Simulation summary

* Al14 Ni1 (space group P42/mnm, tetragonal): r²SCAN ε″ (interband, 3 eV) 10, ε″ (interband, 5 eV) 2.5
* Ta5Nb (space group Cmmm): r²SCAN ε″ (interband, 0.5 eV) 15, ε″ (interband, 0.75 eV) 6.7, ε″ (interband, 1 eV) 6.4, ε″ (interband, 1.25 eV) 7.7, ε″ (interband, 1.5 eV) 7.6, ε″ (interband, 2 eV) 6.5
* Al2 C1 O1 Y6 (space group Fm-3m, cubic): r²SCAN ε″ (interband, 3 eV) 11, ε″ (interband, 5 eV) 5.7
* Pd5Si3 (space group C2/c): r²SCAN ε″ (interband, 3 eV) 11, ε″ (interband, 5 eV) 6.9
* Bi2 La4 P1 Te1 (space group P2/m, monoclinic): r2SCAN+rVV10 ε″ (interband, 3 eV) 10, ε″ (interband, 5 eV) 8.8
* Bi1 C2 Ti4 Zn1 (space group P-6m2, hexagonal): r²SCAN ε″ (interband, 0.5 eV) 87, ε″ (interband, 0.75 eV) 66, ε″ (interband, 1 eV) 37, ε″ (interband, 1.25 eV) 25, ε″ (interband, 1.5 eV) 24, ε″ (interband, 2 eV) 17
* Ca1 Ru1 Sn2 (space group Cmcm, orthorhombic): r²SCAN ε″ (interband, 0.5 eV) 46, ε″ (interband, 0.75 eV) 26, ε″ (interband, 1 eV) 20, ε″ (interband, 1.25 eV) 20, ε″ (interband, 1.5 eV) 17, ε″ (interband, 2 eV) 13
* In3 Rh2 Zr2 (space group C2/m, monoclinic): r²SCAN ε″ (interband, 3 eV) 15, ε″ (interband, 5 eV) 11
* Ba1 Cu1 Ga1 Ni1 (space group R3m, rhombohedral): r²SCAN ε″ (interband, 3 eV) 5.5, ε″ (interband, 5 eV) 4.3
* Al2 B1 Fe2 Y1 (space group P4/mmm, tetragonal): r²SCAN ε″ (interband, 0.5 eV) 60, ε″ (interband, 0.75 eV) 47, ε″ (interband, 1 eV) 28, ε″ (interband, 1.25 eV) 21, ε″ (interband, 1.5 eV) 17, ε″ (interband, 2 eV) 13
* La2Ga3Ge2 (space group C2/m): r²SCAN ε″ (interband, 0.5 eV) 37, ε″ (interband, 0.75 eV) 28, ε″ (interband, 1 eV) 25, ε″ (interband, 1.25 eV) 26, ε″ (interband, 1.5 eV) 22, ε″ (interband, 2 eV) 23
* ordered Hf0.5Ti0.5PdCuIn (space group P-4m2, tetragonal): r²SCAN ε″ (interband, 0.5 eV) 18, ε″ (interband, 0.75 eV) 26, ε″ (interband, 1 eV) 37, ε″ (interband, 1.25 eV) 35, ε″ (interband, 1.5 eV) 20, ε″ (interband, 2 eV) 14
* La4Ag3Si (space group P4/mmm): r²SCAN ε″ (interband, 0.5 eV) 55, ε″ (interband, 0.75 eV) 49, ε″ (interband, 1 eV) 32, ε″ (interband, 1.25 eV) 24, ε″ (interband, 1.5 eV) 18, ε″ (interband, 2 eV) 16
* C1 Ca1 (space group C2/m, monoclinic): r2SCAN+rVV10 ε″ (interband, 0.5 eV) 16, ε″ (interband, 0.75 eV) 18, ε″ (interband, 1 eV) 9.2, ε″ (interband, 1.25 eV) 4.1, ε″ (interband, 1.5 eV) 3.7, ε″ (interband, 2 eV) 3.7
* C15 ThRu2: r²SCAN ε″ (interband, 3 eV) 22, ε″ (interband, 5 eV) 12
* Ti2V3Ni (space group R-3m): r²SCAN ε″ (interband, 3 eV) 17, ε″ (interband, 5 eV) 8.9